First-principles data

At the HSE06 level, an O vacancy near the interface of HfO2/SiO2 on Si(110) (0.8 Å deep in a-SiO2 from interface 1 with the top (110) surface of Si, 2-fold Si-coordinated site) (remark: one site in one model; one charge is only metastable; this method missed its lab check) shows an E_t − E_v (+2/+1), Si of -0.07 eV, a separation of the Si conduction-band bottom from the +2/+1 charge-state transition level, E_CBM − ε of 1.20 eV, an ε(+2/+1) − E_VBM, a-SiO2 of 3.49 eV, an E_CBM(a-SiO2) − ε(+2/+1) of 3.98 eV, an ε(+2/+1) − E_VBM, a-HfO2 of 2.78 eV and an E_CBM(a-HfO2) − ε(+2/+1) of 2.78 eV.
At the r2SCAN level, N on Si's site near the interface of SiO2 on Si(001) (model 3) (distance from interface 1 into the Si: 3.9 Å) (remark: one site in one model; the same calculation in HSE06 missed its lab check) shows an E_t − E_v (0/-1), Si of 0.45 eV.